{"compound": "In-Ga-Zn oxide (amorphous, 10:1:1 metal atomic ratio)", "system": "O atom (bonded to 3 In and 1 Zn at 2.10 to 2.25 Å), melt-quench model no. 3, without defects", "method": "r2SCAN with semicore states", "remark": "such values missed their lab check; a learned potential made the glass", "¹⁷O C_Q [MHz]": 2.69}
{"compound": "In-Ga-Zn oxide (amorphous, 2:1:1 metal atomic ratio)", "system": "O atom (bonded to 3 In and 1 Zn; 3.30 Å from the defect) at an O vacancy (charge +2; the missing O was bonded to 1 In, 1 Ga and 2 Zn; nearest metals Zn at 1.9 Å, Ga at 2.0 Å, In at 2.0 Å, Zn at 2.7 Å and Zn at 3.7 Å)", "method": "r²SCAN", "remark": "such values missed their lab check; a learned potential made the glass; includes a lasting rearrangement of the glass", "¹⁷O C_Q [MHz]": 1.75, "EFG asymmetry parameter η": 0.51}
{"compound": "amorphous In-Ga-Zn oxide (In:Ga:Zn = 1:2:1)", "system": "O atom (bonded to 2 Ga and 1 Zn at 1.82 to 2.00 Å), defect-free, quenched sample 2", "method": "LAK on r2SCAN geometries", "remark": "such values missed their lab check; a learned potential made the glass", "¹⁷O C_Q [MHz]": -3.89}
{"compound": "amorphous In-Ga-Zn oxide (In:Ga:Zn = 1:1:2)", "system": "O atom (bonded to 2 In and 2 Zn; 3.71 Å from the defect) at an O vacancy (charge +2; the missing O was bonded to 1 In and 3 Zn; nearest metals In at 2.1 Å, Zn at 2.3 Å, Zn at 2.5 Å, Zn at 2.8 Å and Ga at 3.4 Å)", "method": "HSE06 on r2SCAN geometries", "remark": "such values missed their lab check; a learned potential made the glass", "¹⁷O C_Q [MHz]": -3.08}
{"compound": "In-Ga-Zn oxide (amorphous, 3:1:2 metal atomic ratio)", "system": "O atom (bonded to 1 In and 3 Zn; 2.92 Å from the defect) at interstitial H (charge +1; as a hydroxyl; nearest metals Zn at 2.3 Å, Zn at 2.5 Å, Zn at 2.5 Å, In at 2.6 Å and In at 2.7 Å)", "method": "LAK on r2SCAN geometries", "remark": "such values missed their lab check; a learned potential made the glass", "¹⁷O C_Q [MHz]": 2.10}
{"compound": "In-Ga-Zn oxide (amorphous, 3:2:1 metal atomic ratio)", "system": "O atom (bonded to 1 In, 1 Ga and 1 Zn at 1.84 to 2.00 Å), melt-quench model no. 1, without defects", "method": "LAK on r2SCAN geometries", "remark": "such values missed their lab check; a learned potential made the glass", "¹⁷O C_Q [MHz]": 5.05}
{"compound": "low-density amorphous InGaZnO4 (4.75 g/cm³)", "system": "O atom (bonded to 2 Ga and 1 Zn at 1.83 to 1.92 Å), melt-quench model no. 5, without defects", "method": "r2SCAN with semicore states", "remark": "such values missed their lab check; a learned potential made the glass", "¹⁷O C_Q [MHz]": 5.46}
{"compound": "amorphous form of Ga2O3", "system": "O atom (bonded to 3 Ga; 3.84 Å from the defect) at interstitial H (charge -1; as a hydroxyl; nearest metals Ga at 2.4 Å, Ga at 2.4 Å, Ga at 2.8 Å, Ga at 3.2 Å and Ga at 3.4 Å)", "method": "LAK on r2SCAN geometries", "remark": "such values missed their lab check; a learned potential made the glass; metals trap two of the electrons, and in HSE06 such forms are almost never as stable as charge +1; includes a lasting rearrangement of the glass", "¹⁷O C_Q [MHz]": 4.43}
{"compound": "a-InGaO (In:Ga = 3:1)", "system": "O atom (bonded to 4 In at 2.12 to 2.40 Å), melt-quench model no. 4, without defects", "method": "HSE06 on r2SCAN geometries", "remark": "such values missed their lab check; a learned potential made the glass", "¹⁷O C_Q [MHz]": -3.09}
{"compound": "In-Ga-Zn oxide (amorphous, 2:1:2 metal atomic ratio)", "system": "O atom (neighbours In at 2.07 Å (which has 5 O), Zn at 2.08 Å (4 O), In at 2.17 Å (5 O); 2.79 Å from the defect) at an O vacancy holding one H (charge +1; as H on metal; the missing O was bonded to 3 In and 1 Ga; nearest metals Ga at 1.9 Å, In at 2.2 Å, In at 2.4 Å, In at 2.5 Å and Ga at 3.4 Å)", "method": "r²SCAN", "remark": "such values missed their lab check; a learned potential made the glass", "¹⁷O C_Q [MHz]": 5.92, "EFG asymmetry parameter η": 0.29}
{"compound": "In-Ga-Zn oxide (amorphous, 3:1:1 metal atomic ratio)", "system": "O atom (bonded to 3 In and 1 Ga; 3.29 Å from the defect) at an O vacancy holding one H (charge +1; as H on metal; the missing O was bonded to 2 In and 2 Zn; nearest metals Zn at 2.0 Å, In at 2.1 Å, In at 2.4 Å, Zn at 2.6 Å and Zn at 3.1 Å)", "method": "LAK on r2SCAN geometries", "remark": "such values missed their lab check; a learned potential made the glass; the sign means little, as η is near 1", "¹⁷O C_Q [MHz]": -1.14}
{"compound": "a-GaZnO (Ga:Zn = 5:1)", "system": "O atom (bonded to 3 Ga at 1.87 to 2.00 Å), melt-quench model no. 2, without defects", "method": "HSE06 on r2SCAN geometries", "remark": "such values missed their lab check; a learned potential made the glass", "¹⁷O C_Q [MHz]": 5.77}
{"compound": "a-InZnO (In:Zn = 1:1)", "system": "O atom (bonded to 2 In and 2 Zn; 2.84 Å from the defect) at an O vacancy holding two H (charge +2; as one H on metal and a hydroxyl; the missing O was bonded to 2 In and 1 Zn; nearest metals Zn at 1.9 Å, In at 2.0 Å, In at 2.3 Å, In at 3.2 Å and In at 3.4 Å)", "method": "LAK on r2SCAN geometries", "remark": "such values missed their lab check; a learned potential made the glass; the sign means little, as η is near 1", "¹⁷O C_Q [MHz]": 1.57}
{"compound": "In-Ga-Zn oxide (amorphous, 4:2:3 metal atomic ratio)", "system": "O atom (bonded to 1 In and 2 Ga; 3.73 Å from the defect) at an O vacancy holding one H (charge -1; as H on metal; the missing O was bonded to 2 In and 2 Ga; nearest metals In at 1.5 Å, Zn at 1.7 Å, In at 2.3 Å, Ga at 2.8 Å and Ga at 3.7 Å)", "method": "HSE06 on r2SCAN geometries", "remark": "such values missed their lab check; a learned potential made the glass; metals trap two of the electrons, and in HSE06 such forms are almost never as stable as charge +1; the sign means little, as η is near 1", "¹⁷O C_Q [MHz]": 3.35}
{"compound": "In-Ga-Zn oxide (amorphous, 1:4:1 metal atomic ratio)", "system": "O atom (bonded to 1 In and 2 Ga; 3.21 Å from the defect) at an O vacancy (charge 0; the missing O was bonded to 1 In and 2 Ga; nearest metals Ga at 1.3 Å, Ga at 1.7 Å, In at 2.5 Å, Ga at 3.1 Å and Ga at 3.4 Å)", "method": "LAK on r2SCAN geometries", "remark": "such values missed their lab check; a learned potential made the glass", "¹⁷O C_Q [MHz]": 4.84}
{"compound": "amorphous In-Ga-Zn oxide (In:Ga:Zn = 4:1:1)", "system": "O atom (bonded to 2 In and 2 Zn; 2.93 Å from the defect) at an O vacancy holding one H (charge +1; as H on metal; the missing O was bonded to 3 In and 1 Zn; nearest metals In at 2.0 Å, In at 2.2 Å, Zn at 2.3 Å, In at 2.4 Å and Zn at 3.2 Å)", "method": "HSE06 on r2SCAN geometries", "remark": "such values missed their lab check; a learned potential made the glass; the sign means little, as η is near 1", "¹⁷O C_Q [MHz]": 2.59}